Relaxed structures from a DFT study of Ti substituting for Al at the coincidence interface of RuAl(110) with Ta-terminated WC-type TaN(0001)

They can include metastable forms and reference structures, such as a clean host or a free molecule. Learned potentials proposed many of the starting structures, and made any amorphous part.

A periodic cell (Al71N60Ru72Ta80Ti), relaxed in r2SCAN with the first 64 atoms held:
284
Lattice="5.9655 8.4365 0 -11.931 8.4365 0 0.6049 -0.4314 24.0188" pbc="T T T"
Ru -0.198 3.877 0.05
Ru 2.674 3.873 0.046
Ru -9.371 7.977 0.029
Ru 2.785 8.096 0.05
Ru 5.657 8.091 0.046
Ru -6.388 12.195 0.029
Ru -3.021 3.96 0.136
Ru -6.536 7.944 0.085
Ru -0.039 8.178 0.136
Ru -3.553 12.163 0.085
Al -7.869 5.762 0.229
Al -4.887 9.981 0.229
Al 1.196 1.733 0.281
Al -4.742 5.963 0.293
Al 4.179 5.951 0.281
Al -1.648 6.105 0.28
Al -1.759 10.181 0.293
Al 1.334 10.323 0.28
Al -1.744 1.773 0.514
Al 1.239 5.992 0.514
Al -7.832 10.123 0.498
Al -4.849 14.341 0.498
N -7.121 5.087 20.329
N -4.138 9.305 20.329
N 0.288 2.91 20.411
N 2.993 4.179 20.408
N -2.124 4.574 20.388
N 0.577 5.854 20.417
N -4.454 6.329 20.361
N -9.497 6.762 20.38
N 3.271 7.128 20.411
N -1.829 7.568 20.38
N -6.803 8.029 20.374
N 5.976 8.397 20.408
N 0.858 8.792 20.388
N -9.223 9.69 20.395
N 3.56 10.072 20.417
N -1.472 10.547 20.361
N -6.514 10.981 20.38
N 1.154 11.786 20.38
N -3.82 12.247 20.374
N -6.24 13.908 20.395
Ta -5.48 4.962 21.841
Ta -7.744 6.663 21.811
Ta -5.074 7.925 21.828
Ta -2.498 9.18 21.841
Ta -4.761 10.881 21.811
Ta -2.091 12.143 21.828
Ta -0.699 1.495 21.908
Ta 2.005 2.802 21.868
Ta -3.192 3.158 21.86
Ta -0.463 4.375 21.855
Ta 2.284 5.713 21.908
Ta -2.798 6.119 21.855
Ta 4.987 7.02 21.868
Ta -0.21 7.376 21.86
Ta -10.173 8.265 21.854
Ta 2.52 8.593 21.855
Ta -7.499 9.578 21.879
Ta 0.185 10.337 21.855
Ta -7.19 12.484 21.854
Ta -4.517 13.796 21.879
Ru -2.602 7.623 24.012
Ru 0.381 11.841 24.012
Al -4.74 3.882 2.286
Ru -6.282 5.934 2.281
Ru -3.241 5.974 2.318
Al -10.757 8.018 2.333
Al -4.774 8.024 2.268
Al -1.756 8.1 2.288
Ru -6.263 10.117 2.335
Ru -3.299 10.152 2.281
Ru -0.26 10.192 2.318
Al -7.771 12.236 2.329
Al -1.794 12.241 2.264
Ru -3.281 14.336 2.335
Ru -0.245 1.739 2.409
Al -1.719 3.863 2.389
Al 1.21 3.879 2.353
Ru -0.288 5.99 2.384
Ru 2.738 5.957 2.409
Al -7.817 8.031 2.36
Al 1.263 8.081 2.39
Al 4.193 8.098 2.355
Ru -9.308 10.163 2.389
Ru 2.694 10.207 2.384
Al -4.834 12.249 2.361
Ru -6.325 14.382 2.39
Ru -3.271 3.853 4.446
Al -7.75 5.933 4.446
Al -4.768 5.944 4.429
Ru -9.262 8.045 4.434
Ru -6.252 8.039 4.407
Ru -3.271 8.054 4.41
Al -4.767 10.151 4.446
Al -1.784 10.162 4.431
Ru -6.279 12.263 4.435
Ru -3.269 12.257 4.41
Ru -0.293 12.272 4.405
Al -1.777 1.747 4.512
Al 1.192 1.739 4.534
Ru 2.696 3.843 4.452
Ru -0.286 3.86 4.477
Al -1.781 5.962 4.502
Al 1.207 5.965 4.511
Al 4.174 5.959 4.537
Ru -0.286 8.071 4.452
Ru 2.695 8.079 4.479
Ru 5.674 8.062 4.459
Al -7.752 10.149 4.459
Al 1.2 10.18 4.501
Al -4.77 14.368 4.461
Al -4.777 3.826 6.532
Ru -6.265 5.93 6.549
Al -7.75 8.045 6.483
Al -4.769 8.043 6.524
Al -1.784 8.046 6.549
Ru -3.283 10.149 6.55
Al -4.768 12.264 6.489
Al -1.783 12.26 6.528
Ru -0.296 1.753 6.62
Al -1.79 3.852 6.586
Al 1.212 3.853 6.552
Ru -3.286 5.937 6.587
Ru -0.287 5.956 6.629
Ru 2.684 5.969 6.619
Al -10.725 8.069 6.551
Al 1.194 8.071 6.605
Al 4.183 8.07 6.569
Ru -9.218 10.175 6.577
Ru -6.26 10.156 6.561
Ru -0.303 10.156 6.587
Ru 2.695 10.181 6.628
Al -7.745 12.289 6.555
Ru -6.236 14.393 6.58
Ru -3.275 14.371 6.561
Al -4.84 5.929 8.639
Ru -9.182 8.049 8.624
Ru -6.322 8.05 8.617
Al -1.853 10.143 8.644
Ru -6.208 12.271 8.631
Ru -3.332 12.263 8.624
Al 1.27 1.739 8.652
Al -1.76 1.752 8.743
Ru -3.296 3.828 8.738
Ru -0.27 3.876 8.72
Ru 2.681 3.876 8.675
Al -7.757 5.899 8.671
Al -1.806 5.94 8.73
Al 4.247 5.963 8.66
Ru -3.285 8.018 8.669
Ru -0.319 8.053 8.749
Ru 2.716 8.086 8.732
Ru 5.683 8.084 8.671
Al -4.782 10.128 8.669
Al 1.184 10.131 8.746
Al -7.736 10.203 8.686
Ru -0.283 12.225 8.675
Al -4.745 14.411 8.684
Al 1.222 6 8.761
Al -4.856 8.03 10.509
Al -10.672 8.074 10.526
Al -1.855 12.231 10.513
Al -7.712 12.316 10.531
Ti -1.755 3.852 10.739
Al -7.741 8.057 10.741
Al 1.216 8.082 10.749
Al -4.758 12.275 10.741
Al -4.864 3.657 10.794
Al 1.311 3.993 10.777
Al -1.908 7.883 10.784
Al 4.317 8.2 10.762
Ru -0.043 1.82 10.887
Ru -3.551 5.869 10.902
Ru 2.939 6.069 10.91
Ru -0.571 10.062 10.927
Ru -6.375 5.861 10.99
Ru -0.244 5.957 11.029
Ru -3.404 10.085 10.989
Ru -9.154 10.199 10.992
Ru -6.272 10.2 10.979
Ru 2.758 10.155 11.033
Ru -6.161 14.412 10.991
Ru -3.278 14.407 10.979
Ta -5.108 7.892 13.147
Ta -0.808 1.485 13.194
Ta 1.929 2.697 13.211
Ta -3.106 3.271 13.233
Ta -0.401 4.438 13.233
Ta -5.367 4.971 13.225
Ta 2.19 5.692 13.21
Ta -2.671 6.207 13.194
Ta -7.785 6.59 13.181
Ta 4.91 6.914 13.211
Ta -0.108 7.482 13.216
Ta -10.247 8.255 13.151
Ta 2.573 8.643 13.211
Ta -2.375 9.19 13.222
Ta -7.543 9.56 13.177
Ta 0.297 10.439 13.207
Ta -4.804 10.805 13.182
Ta -2.128 12.112 13.15
Ta -7.261 12.473 13.152
Ta -4.559 13.78 13.176
N -7.111 5.08 14.649
N -6.834 8.014 14.638
N 5.946 8.389 14.648
N -4.126 9.297 14.647
N -9.256 9.669 14.647
N -6.55 10.939 14.638
N -3.852 12.232 14.638
N -6.272 13.886 14.648
N -3.567 15.158 14.637
N 0.261 2.882 14.68
N -4.742 3.39 14.718
N 2.966 4.17 14.654
N -2.071 4.624 14.698
N 0.559 5.872 14.689
N -4.417 6.338 14.651
N 3.247 7.101 14.682
N -1.755 7.603 14.706
N 0.914 8.847 14.693
N 3.539 10.088 14.685
N -1.434 10.557 14.657
Ta -0.706 1.502 16.096
Ta 1.981 2.775 16.089
Ta -3.072 3.216 16.108
Ta -0.398 4.461 16.107
Ta -5.445 4.926 16.089
Ta 2.278 5.72 16.1
Ta -2.763 6.182 16.092
Ta -7.837 6.61 16.064
Ta 4.964 6.995 16.087
Ta -0.089 7.434 16.103
Ta -5.144 7.881 16.053
Ta -10.244 8.266 16.062
Ta 2.584 8.68 16.102
Ta -2.462 9.142 16.086
Ta -7.547 9.546 16.069
Ta 0.22 10.401 16.095
Ta -4.854 10.827 16.064
Ta -2.162 12.099 16.056
Ta -7.259 12.484 16.064
Ta -4.564 13.764 16.069
N 0.294 2.909 17.543
N 2.986 4.186 17.533
N -2.084 4.613 17.541
N -7.142 5.062 17.505
N 0.598 5.868 17.545
N -4.457 6.329 17.515
N -9.535 6.738 17.511
N 3.277 7.129 17.542
N -1.78 7.578 17.531
N -6.838 8.018 17.505
N 5.968 8.404 17.532
N 0.899 8.831 17.539
N -4.159 9.279 17.503
N -9.237 9.677 17.521
N 3.58 10.085 17.544
N -1.475 10.547 17.515
N -6.552 10.956 17.511
N 1.202 11.797 17.534
N -3.856 12.236 17.506
N -6.254 13.895 17.521
Ta -7.831 6.616 18.94
Ta -5.145 7.881 18.942
Ta -4.849 10.834 18.939
Ta -2.162 12.099 18.942
Ta -0.701 1.505 18.996
Ta 1.992 2.781 18.976
Ta -3.089 3.194 18.979
Ta -0.405 4.459 18.984
Ta -5.452 4.919 18.954
Ta 2.282 5.724 18.997
Ta -2.78 6.162 18.966
Ta 4.975 7 18.976
Ta -0.106 7.412 18.978
Ta -10.228 8.283 18.964
Ta 2.578 8.678 18.983
Ta -2.469 9.137 18.953
Ta -7.534 9.562 18.968
Ta 0.203 10.38 18.967
Ta -7.245 12.501 18.964
Ta -4.552 13.78 18.968

A slab (Al71N60Ru72Ta80Ti), relaxed in r2SCAN with the first 64 atoms held:
284
Lattice="5.9655 8.4365 0 -11.931 8.4365 0 0 0 34.61" pbc="T T F"
N -7.121 5.087 13.635
N -4.138 9.305 13.635
N 0.288 2.91 13.717
N -2.124 4.574 13.695
N 0.577 5.854 13.723
N -4.454 6.329 13.667
N -9.497 6.762 13.686
N 3.271 7.128 13.717
N -1.829 7.568 13.686
N -6.803 8.029 13.68
N 0.858 8.792 13.695
N -9.223 9.69 13.701
N 3.56 10.072 13.723
N -1.472 10.547 13.667
N -6.514 10.981 13.686
N 1.154 11.786 13.686
N -3.82 12.247 13.68
N -8.938 12.615 13.714
N -6.24 13.908 13.701
N -5.955 16.833 13.714
Ta -5.48 4.962 15.148
Ta -7.744 6.663 15.117
Ta -5.074 7.925 15.134
Ta -2.498 9.18 15.148
Ta -4.761 10.881 15.117
Ta -2.091 12.143 15.134
Ta -0.699 1.495 15.214
Ta -3.192 3.158 15.166
Ta -0.463 4.375 15.161
Ta 2.284 5.713 15.214
Ta -2.798 6.119 15.161
Ta -0.21 7.376 15.166
Ta -10.173 8.265 15.16
Ta 2.52 8.593 15.161
Ta -7.499 9.578 15.185
Ta 0.185 10.337 15.161
Ta -9.926 11.238 15.174
Ta -7.19 12.484 15.16
Ta -4.517 13.796 15.185
Ta -6.944 15.456 15.174
Ru -2.602 7.623 17.318
Ru 0.381 11.841 17.318
Ru 0.407 3.446 17.375
Ru -8.766 7.546 17.354
Ru -5.931 7.513 17.41
Ru 3.39 7.664 17.375
Ru -2.948 11.731 17.41
Ru -5.783 11.764 17.354
Ru -8.652 11.877 17.371
Ru -5.669 16.095 17.371
Ru -2.416 3.528 17.461
Ru 0.566 7.746 17.461
Al -7.264 5.331 17.554
Al -4.137 5.532 17.618
Al -1.043 5.674 17.604
Al -4.282 9.549 17.554
Al -10.13 9.738 17.606
Al -1.155 9.75 17.618
Al 1.939 9.892 17.604
Al -7.148 13.956 17.606
Al -1.139 1.342 17.839
Al 1.844 5.56 17.839
Al -7.227 9.692 17.823
Al -4.244 13.91 17.823
Ta -0.691 1.522 6.522
Ta -3.074 3.207 6.514
Ta -0.391 4.473 6.52
Ta -5.459 4.899 6.502
Ta 2.291 5.741 6.522
Ta -2.775 6.161 6.507
Ta -7.848 6.593 6.502
Ta -0.091 7.425 6.514
Ta -5.162 7.855 6.5
Ta -10.237 8.279 6.515
Ta 2.591 8.691 6.52
Ta -2.476 9.117 6.502
Ta -7.552 9.546 6.509
Ta 0.208 10.379 6.507
Ta -4.865 10.811 6.502
Ta -9.939 11.228 6.52
Ta -2.179 12.074 6.5
Ta -7.254 12.497 6.515
Ta -4.569 13.764 6.509
Ta -6.956 15.446 6.52
N 0.303 2.928 7.991
N -2.081 4.613 7.983
N 0.602 5.879 7.989
N -4.464 6.308 7.97
N 3.286 7.146 7.991
N -1.781 7.569 7.975
N -6.851 8.002 7.971
N 0.902 8.832 7.983
N -4.166 9.265 7.968
N -9.24 9.685 7.984
N 3.585 10.097 7.989
N -1.481 10.527 7.97
N -6.555 10.953 7.977
N 1.202 11.788 7.975
N -3.868 12.22 7.971
N -8.943 12.634 7.989
N -1.183 13.483 7.968
N -6.258 13.903 7.984
N -3.572 15.171 7.977
N -5.961 16.852 7.989
Ta -0.691 1.524 9.4
Ta -3.075 3.209 9.39
Ta -0.392 4.474 9.396
Ta -5.456 4.905 9.374
Ta 2.292 5.742 9.4
Ta -2.774 6.166 9.381
Ta -7.841 6.6 9.374
Ta -0.092 7.428 9.39
Ta -5.157 7.863 9.372
Ta -10.232 8.282 9.391
Ta 2.591 8.692 9.397
Ta -2.473 9.124 9.374
Ta -7.545 9.551 9.384
Ta 0.209 10.384 9.381
Ta -4.859 10.818 9.374
Ta -9.936 11.23 9.397
Ta -2.174 12.081 9.372
Ta -7.249 12.5 9.391
Ta -4.562 13.769 9.384
Ta -6.953 15.448 9.397
N 0.299 2.922 10.847
N -2.086 4.61 10.834
N -7.142 5.055 10.811
N 0.6 5.873 10.843
N -4.462 6.313 10.817
N 3.282 7.14 10.847
N -1.784 7.57 10.825
N -6.844 8.014 10.819
N 0.896 8.828 10.834
N -4.16 9.273 10.811
N -9.232 9.688 10.838
N 3.583 10.091 10.844
N -1.479 10.532 10.817
N -6.551 10.957 10.827
N 1.199 11.788 10.825
N -3.861 12.232 10.819
N -8.943 12.635 10.845
N -6.249 13.906 10.838
N -3.568 15.175 10.827
N -5.96 16.853 10.845
Ta -7.831 6.614 12.25
Ta -4.848 10.832 12.25
Ta -0.7 1.511 12.303
Ta -3.09 3.194 12.278
Ta -0.406 4.463 12.286
Ta -5.453 4.913 12.256
Ta 2.282 5.729 12.303
Ta -2.781 6.158 12.267
Ta -0.107 7.413 12.278
Ta -5.145 7.876 12.25
Ta -10.227 8.287 12.277
Ta 2.577 8.681 12.286
Ta -2.47 9.131 12.256
Ta -7.533 9.563 12.28
Ta 0.201 10.377 12.267
Ta -9.938 11.224 12.286
Ta -2.162 12.094 12.25
Ta -7.244 12.506 12.277
Ta -4.55 13.781 12.28
Ta -6.955 15.442 12.286
Al -4.138 3.446 19.611
Ru -5.683 5.502 19.603
Ru -2.643 5.541 19.634
Al -4.176 7.591 19.601
Al -1.155 7.665 19.612
Ru -2.699 9.72 19.607
Ru 0.34 9.759 19.636
Al -1.194 11.809 19.6
Ru 0.361 1.295 19.73
Al -1.115 3.426 19.717
Al 1.816 3.436 19.68
Ru 3.346 5.513 19.727
Ru 0.318 5.552 19.702
Al -10.144 7.581 19.671
Al -7.215 7.593 19.696
Al 1.867 7.645 19.717
Al 4.799 7.655 19.68
Ru -8.699 9.722 19.715
Ru -5.662 9.679 19.665
Ru 3.3 9.77 19.703
Al -7.161 11.799 19.671
Al -4.232 11.81 19.696
Ru -5.716 13.941 19.715
Ru -2.68 13.897 19.665
Al -4.173 5.512 21.732
Ru -2.668 7.62 21.743
Al -1.183 9.731 21.744
Ru 0.313 11.84 21.741
Al -1.166 1.302 21.816
Ru -2.673 3.411 21.775
Ru 0.324 3.416 21.806
Al -7.143 5.495 21.778
Al -1.187 5.519 21.793
Al 1.824 5.521 21.806
Ru -8.651 7.6 21.789
Ru -5.657 7.604 21.761
Ru 0.308 7.627 21.776
Ru 3.308 7.633 21.803
Al -7.154 9.709 21.793
Al -4.16 9.711 21.777
Al 1.795 9.737 21.803
Ru -8.636 11.829 21.795
Ru -5.668 11.817 21.789
Ru -2.674 11.822 21.761
Al -4.171 13.927 21.794
Ru -5.654 16.047 21.795
Al -10.133 9.725 21.855
Al -7.15 13.942 21.856
Ru 0.307 1.293 23.935
Al -4.173 3.391 23.873
Al -1.182 3.408 23.897
Al 1.811 3.394 23.909
Ru -5.645 5.503 23.89
Ru -2.692 5.506 23.878
Ru 0.321 5.512 23.897
Ru 3.285 5.509 23.936
Al -10.132 7.612 23.903
Al -7.145 7.603 23.882
Al -4.162 7.617 23.865
Al -1.189 7.609 23.879
Al 1.803 7.625 23.893
Al 4.791 7.615 23.909
Ru -8.629 9.716 23.923
Ru -5.658 9.714 23.899
Ru -2.667 9.72 23.889
Ru 0.299 9.722 23.896
Ru 3.296 9.732 23.913
Al -7.15 11.83 23.903
Al -4.163 11.822 23.882
Al -1.176 11.832 23.866
Ru -5.648 13.935 23.922
Ru -2.675 13.932 23.898
Al -1.187 1.273 26.026
Ru -2.682 3.379 25.996
Ru 0.316 3.372 26.007
Al -7.149 5.498 25.991
Al -4.16 5.502 26.009
Ti -1.184 5.504 26.041
Al 1.79 5.502 26.034
Ru -8.632 7.602 25.994
Ru -5.653 7.606 25.979
Ru -2.683 7.633 25.987
Ru 0.31 7.633 25.997
Ru 3.289 7.608 25.999
Al -10.112 9.706 26.026
Al -7.142 9.717 26.017
Al -4.175 9.732 25.996
Al -1.184 9.731 26.001
Al 1.799 9.721 26.007
Ru -8.635 11.831 26.005
Ru -5.654 11.829 25.994
Ru -2.673 11.828 25.979
Ru 0.309 11.833 25.977
Al -7.138 13.94 26.022
Al -4.159 13.936 26.011
Ru -5.65 16.045 26.005
Ru 0.312 1.294 28.11
Al -4.187 3.384 28.078
Al -1.185 3.402 28.107
Al 1.817 3.392 28.093
Ru -5.676 5.493 28.084
Ru -2.701 5.497 28.133
Ru 0.326 5.503 28.146
Ru 3.309 5.502 28.107
Al -10.123 7.617 28.087
Al -7.142 7.612 28.075
Al -4.182 7.602 28.074
Al -1.19 7.596 28.102
Al 1.813 7.612 28.087
Al 4.788 7.619 28.085
Ru -8.628 9.717 28.116
Ru -5.649 9.716 28.102
Ru -2.679 9.702 28.088
Ru 0.302 9.705 28.095
Ru 3.289 9.73 28.107
Al -7.137 11.827 28.088
Al -4.156 11.822 28.074
Al -1.187 11.811 28.065
Ru -5.643 13.936 28.11
Ru -2.668 13.934 28.096

A slab (Al71N60Ru72Ta80Ti), relaxed in r2SCAN with the first 64 atoms held:
284
Lattice="5.9655 8.4365 0 -11.931 8.4365 0 0 0 34.61" pbc="T T F"
N -7.121 5.087 13.635
N -4.138 9.305 13.635
N 0.288 2.91 13.717
N -2.124 4.574 13.695
N 0.577 5.854 13.723
N -4.454 6.329 13.667
N -9.497 6.762 13.686
N 3.271 7.128 13.717
N -1.829 7.568 13.686
N -6.803 8.029 13.68
N 0.858 8.792 13.695
N -9.223 9.69 13.701
N 3.56 10.072 13.723
N -1.472 10.547 13.667
N -6.514 10.981 13.686
N 1.154 11.786 13.686
N -3.82 12.247 13.68
N -8.938 12.615 13.714
N -6.24 13.908 13.701
N -5.955 16.833 13.714
Ta -5.48 4.962 15.148
Ta -7.744 6.663 15.117
Ta -5.074 7.925 15.134
Ta -2.498 9.18 15.148
Ta -4.761 10.881 15.117
Ta -2.091 12.143 15.134
Ta -0.699 1.495 15.214
Ta -3.192 3.158 15.166
Ta -0.463 4.375 15.161
Ta 2.284 5.713 15.214
Ta -2.798 6.119 15.161
Ta -0.21 7.376 15.166
Ta -10.173 8.265 15.16
Ta 2.52 8.593 15.161
Ta -7.499 9.578 15.185
Ta 0.185 10.337 15.161
Ta -9.926 11.238 15.174
Ta -7.19 12.484 15.16
Ta -4.517 13.796 15.185
Ta -6.944 15.456 15.174
Ru -2.602 7.623 17.318
Ru 0.381 11.841 17.318
Ru 0.407 3.446 17.375
Ru -8.766 7.546 17.354
Ru -5.931 7.513 17.41
Ru 3.39 7.664 17.375
Ru -2.948 11.731 17.41
Ru -5.783 11.764 17.354
Ru -8.652 11.877 17.371
Ru -5.669 16.095 17.371
Ru -2.416 3.528 17.461
Ru 0.566 7.746 17.461
Al -7.264 5.331 17.554
Al -4.137 5.532 17.618
Al -1.043 5.674 17.604
Al -4.282 9.549 17.554
Al -10.13 9.738 17.606
Al -1.155 9.75 17.618
Al 1.939 9.892 17.604
Al -7.148 13.956 17.606
Al -1.139 1.342 17.839
Al 1.844 5.56 17.839
Al -7.227 9.692 17.823
Al -4.244 13.91 17.823
Ta -0.691 1.522 6.522
Ta -3.074 3.207 6.514
Ta -0.391 4.473 6.519
Ta -5.459 4.899 6.501
Ta 2.291 5.741 6.522
Ta -2.775 6.161 6.507
Ta -7.848 6.593 6.502
Ta -0.091 7.425 6.514
Ta -5.162 7.855 6.5
Ta -10.237 8.279 6.515
Ta 2.591 8.691 6.519
Ta -2.476 9.117 6.501
Ta -7.552 9.546 6.509
Ta 0.208 10.379 6.507
Ta -4.865 10.811 6.502
Ta -9.939 11.228 6.52
Ta -2.179 12.074 6.5
Ta -7.254 12.497 6.515
Ta -4.569 13.764 6.509
Ta -6.956 15.446 6.52
N 0.303 2.928 7.991
N -2.081 4.613 7.982
N 0.602 5.879 7.989
N -4.464 6.308 7.97
N 3.286 7.146 7.991
N -1.781 7.569 7.975
N -6.851 8.002 7.97
N 0.902 8.832 7.982
N -4.166 9.264 7.967
N -9.24 9.685 7.984
N 3.585 10.097 7.989
N -1.481 10.527 7.97
N -6.555 10.953 7.976
N 1.202 11.788 7.975
N -3.868 12.22 7.97
N -8.943 12.634 7.989
N -1.183 13.483 7.967
N -6.258 13.903 7.984
N -3.572 15.171 7.976
N -5.961 16.852 7.989
Ta -0.691 1.524 9.4
Ta -3.075 3.209 9.39
Ta -0.392 4.474 9.396
Ta -5.456 4.905 9.373
Ta 2.292 5.742 9.4
Ta -2.774 6.166 9.381
Ta -7.841 6.599 9.374
Ta -0.092 7.428 9.39
Ta -5.157 7.863 9.371
Ta -10.232 8.282 9.391
Ta 2.591 8.692 9.396
Ta -2.473 9.124 9.373
Ta -7.545 9.551 9.384
Ta 0.209 10.384 9.381
Ta -4.859 10.818 9.374
Ta -9.936 11.23 9.397
Ta -2.174 12.081 9.371
Ta -7.249 12.5 9.391
Ta -4.562 13.769 9.384
Ta -6.953 15.448 9.397
N 0.299 2.922 10.847
N -2.086 4.61 10.834
N -7.143 5.055 10.811
N 0.6 5.873 10.843
N -4.462 6.313 10.817
N 3.282 7.14 10.847
N -1.784 7.57 10.825
N -6.844 8.014 10.819
N 0.896 8.828 10.834
N -4.16 9.273 10.811
N -9.232 9.688 10.838
N 3.583 10.091 10.843
N -1.479 10.532 10.817
N -6.551 10.957 10.827
N 1.199 11.788 10.825
N -3.861 12.232 10.819
N -8.943 12.635 10.845
N -6.249 13.906 10.838
N -3.568 15.175 10.827
N -5.96 16.853 10.845
Ta -7.831 6.614 12.25
Ta -4.848 10.832 12.25
Ta -0.7 1.511 12.303
Ta -3.09 3.194 12.277
Ta -0.406 4.463 12.286
Ta -5.453 4.913 12.256
Ta 2.282 5.729 12.303
Ta -2.781 6.158 12.267
Ta -0.107 7.413 12.277
Ta -5.145 7.876 12.25
Ta -10.227 8.287 12.277
Ta 2.577 8.681 12.286
Ta -2.47 9.131 12.256
Ta -7.533 9.563 12.28
Ta 0.201 10.377 12.267
Ta -9.938 11.224 12.286
Ta -2.163 12.094 12.25
Ta -7.244 12.505 12.277
Ta -4.55 13.781 12.28
Ta -6.955 15.442 12.286
Al -4.138 3.445 19.61
Ru -5.681 5.499 19.606
Ru -2.642 5.538 19.636
Al -4.175 7.589 19.599
Al -1.156 7.663 19.611
Ru -2.698 9.717 19.605
Ru 0.339 9.757 19.636
Al -1.195 11.807 19.599
Ru 0.361 1.292 19.729
Al -1.113 3.424 19.715
Al 1.816 3.434 19.678
Ru 3.344 5.511 19.729
Ru 0.317 5.55 19.702
Al -10.145 7.579 19.673
Al -7.215 7.59 19.697
Al 1.867 7.643 19.714
Al 4.799 7.652 19.679
Ru -8.699 9.72 19.715
Ru -5.663 9.677 19.664
Ru 3.3 9.768 19.702
Al -7.162 11.797 19.672
Al -4.232 11.809 19.696
Ru -5.716 13.938 19.715
Ru -2.68 13.895 19.664
Al -4.165 5.508 21.741
Ru -2.668 7.617 21.741
Al -1.185 9.727 21.744
Ru 0.312 11.836 21.738
Al -1.166 1.299 21.813
Ru -2.673 3.407 21.77
Ru 0.325 3.411 21.801
Al -7.145 5.491 21.774
Al -1.186 5.515 21.8
Al 1.815 5.517 21.813
Ru -8.651 7.596 21.79
Ru -5.653 7.6 21.759
Ru 0.308 7.626 21.773
Ru 3.304 7.629 21.8
Al -7.154 9.705 21.794
Al -4.16 9.709 21.774
Al 1.794 9.734 21.797
Ru -8.637 11.826 21.793
Ru -5.669 11.814 21.788
Ru -2.674 11.818 21.76
Al -4.171 13.924 21.795
Ru -5.655 16.043 21.796
Al -10.132 9.718 21.854
Al -7.15 13.938 21.854
Ru 0.303 1.278 23.931
Al -4.171 3.39 23.867
Al -1.181 3.397 23.89
Al 1.806 3.385 23.904
Ru -5.648 5.497 23.881
Ru -2.682 5.5 23.893
Ru 0.314 5.506 23.911
Ru 3.283 5.501 23.928
Al -10.132 7.605 23.903
Al -7.135 7.601 23.874
Al -4.16 7.609 23.868
Al -1.188 7.608 23.875
Al 1.801 7.617 23.894
Al 4.778 7.607 23.899
Ru -8.63 9.706 23.924
Ru -5.651 9.711 23.897
Ru -2.67 9.717 23.888
Ru 0.299 9.72 23.892
Ru 3.292 9.726 23.904
Al -7.15 11.823 23.903
Al -4.162 11.823 23.879
Al -1.179 11.829 23.864
Ru -5.651 13.934 23.924
Ru -2.672 13.933 23.9
Al -1.197 1.283 26.011
Ru -2.679 3.394 25.981
Ru 0.309 3.389 25.998
Al -7.137 5.489 25.984
Al -4.172 5.497 25.996
Al -1.183 5.499 26.006
Al 1.798 5.5 26.03
Ru -8.637 7.6 26.013
Ru -5.66 7.598 25.986
Ru -2.676 7.602 25.976
Ru 0.306 7.611 25.985
Ru 3.297 7.61 26.005
Al -10.129 9.72 26.014
Al -7.133 9.712 26.004
Al -4.165 9.708 26.004
Al -1.186 9.711 26.002
Al 1.804 9.713 26.001
Ru -8.641 11.819 26.003
Ru -5.649 11.822 25.992
Ru -2.673 11.819 25.98
Ru 0.309 11.819 25.972
Al -7.154 13.931 26.014
Al -4.157 13.924 26.006
Ru -5.653 16.042 26.023
Ru 0.295 1.285 28.106
Al -4.17 3.382 28.066
Al -1.205 3.403 28.073
Al 1.801 3.396 28.094
Ru -5.667 5.489 28.091
Ru -2.69 5.501 28.092
Ru 0.298 5.492 28.109
Ru 3.309 5.491 28.117
Ti -10.126 7.603 28.057
Al -7.135 7.599 28.106
Al -4.169 7.608 28.072
Al -1.187 7.601 28.069
Al 1.799 7.589 28.083
Al 4.776 7.604 28.12
Ru -8.627 9.71 28.106
Ru -5.666 9.708 28.104
Ru -2.672 9.709 28.095
Ru 0.319 9.701 28.092
Ru 3.293 9.711 28.106
Al -7.142 11.82 28.079
Al -4.16 11.807 28.08
Al -1.164 11.793 28.063
Ru -5.657 13.926 28.106
Ru -2.65 13.914 28.093
